Calculated properties

[r²SCAN] underdense amorphous InGaZnO₄ of density 5.53 g/cm³, In atom (with a share of the trapped electrons; neighbours O at 2.15, 2.22, 2.32 and 2.33 Å; nearest metal In at 2.92 Å; 2.92 Å from the defect) at interstitial H (charge -1; as a hydroxyl; nearest metals In at 2.5 Å, In at 2.7 Å, Zn at 2.7 Å, In at 2.7 Å and In at 2.9 Å) (remark: such values missed their lab check, which had only other elements; a learned potential made the glass; metals trap two of the electrons, and in HSE06 such forms are almost never as stable as charge +1; includes a lasting rearrangement of the glass): quadrupole coupling C_Q of ¹¹⁵In = -268 MHz, field-gradient asymmetry η = 0.25